HSE06 predicts that MoS3 (space group Imma) has a cell volume per atom of 18.9 Å³/atom.

LDA gives Ga2MgSiN4 (space group Pmm2) a formation energy of -1.01 eV/atom.

r2SCAN gives Ga3Ag4Y2Si (space group Amm2) a formation energy of -0.42 eV/atom.

HISS+SOC predicts that Zr3TiSSe7 (space group P3m1) ((0001) biaxial strain, ε_∥ = +1%, ε_⊥ = 0) has a calculated minimum direct energy gap of 1.133 eV.

PET-OMAD-S (machine-learned potential) predicts that KBr2 (space group C2/m) has a formation energy of -1.28 eV/atom.

PBEsol predicts that TiMo5Pt2 (space group P-4m2) has a DOS within ~0.2 eV of E_F of 1.109 states/eV per atom, an isotropic shear modulus μ (Hill approximation) of 97.07 GPa, an isotropic Young's modulus in the Voigt–Reuss–Hill (VRH) scheme of 259.7 GPa, a second-order elastic constant C11 of 489.8 GPa, a second-order elastic constant C12 of 166.5 GPa and a second-order elastic constant C13 of 159.5 GPa.

SCAN predicts that InCuNi2 (space group P4/mmm) has a calculated band gap E_g of 0.00 eV.

r2SCAN predicts that Ca2V2O7 (space group C2/m) has a min. optical phonon freq. at Γ (imag. as negative) of 119.4 1/cm, an ε_∞ (isotropic average) of 3.487 and a polarization-averaged long-wavelength refractive index of 1.867.